Calculations on a Cl atom (in ClMoO2; bonded to Mo) of the adsorbed product of the step O-H* + MoO2Cl2 → O-MoO2Cl* + HCl on Si(111) slab with every first-layer Si terminated by a single OH (surface coverage 0.87 nm⁻²) with PBEsol ΔSCF on r²SCAN+rVV10 geometries (remark: its lab check passed, but had no case like this; an idealized termination; the product may have lower forms; less sure, as electrons probably drifted into a level that the hole pulls down) yield a Cl 2p3/2 core ionization energy (relative to the vacuum level of the surface with no adsorbate, calibrated using one experimental peak) of 204.08 eV.